Simulation summary

RuNi5Cu in P-6m2 by SevenNet-l3i5 (machine-learned potential) → frequency of the lowest Γ-point optical mode (negative values denote imaginary frequencies) 25.14 cm⁻¹
Ga2Th in I4_1/amd, tetragonal by PBEsol → frequency of the lowest Γ-point optical mode (negative values denote imaginary frequencies) 55.29 cm⁻¹
AlB3N4 in Imm2, orthorhombic, at 1.5 GPa by PBE+D3(BJ) → frequency of the lowest Γ-point optical mode (negative values denote imaginary frequencies) -212.9 cm⁻¹
InCu2LuO4 in P-3m1, trigonal by r2SCAN+D3(BJ) → frequency of the lowest Γ-point optical mode (negative values denote imaginary frequencies) 31.06 cm⁻¹
HfZrO4 in I-4m2, tetragonal, on the lattice of ZrTiO4 by PBE (remark: doubtful) → frequency of the lowest Γ-point optical mode (negative values denote imaginary frequencies) 65.84 cm⁻¹
NaMoCs2F6 in Fm-3m, cubic, +1.2% biaxial strain in the (111) plane by PET-OMat-S (machine-learned potential) → frequency of the lowest Γ-point optical mode (negative values denote imaginary frequencies) 63.88 cm⁻¹
Ga3Sn in Cm by BLYP → frequency of the lowest Γ-point optical mode (negative values denote imaginary frequencies) 24.51 cm⁻¹
TiSnBa2O6 in Fm-3m, cubic, at 3 GPa by PBEsol → frequency of the lowest Γ-point optical mode (negative values denote imaginary frequencies) 128.2 cm⁻¹, average high-frequency dielectric constant 5.296